DFT results

GGA-PBEsol predicts that Pt4S3Se3Te2 [Pm] (remark: doubtful: it includes the strain energy of another functional's geometry) has a formation energy of -0.2 eV per atom.
rev-vdW-DF2 gives LiAuSb [P-43m] a formation energy of -0.2 eV per atom.
PET-OMAD-S (machine-learned potential) gives Ti3Nb [Pm-3m] a formation energy of 0.1 eV per atom.
PBE+D3(BJ) gives AlB2As3 [P-6m2] a formation energy of 0.3 eV per atom.
MACE-MPA-0+D3(BJ) (machine-learned potential) predicts that Ti3Si3N8 [Pm] has a formation energy of -1.2 eV per atom.
GGA-PBE gives PTaO4 [Cmmm] a formation energy of -1.8 eV per atom.
rSCAN predicts that PdNiGeSi [Pmn21] (remark: doubtful: it includes the strain energy of another functional's geometry) has a formation energy of -0.4 eV per atom.
GGA-PBE gives ordered PbS0.5Te0.5 [C2/m] a formation energy of -0.4 eV per atom.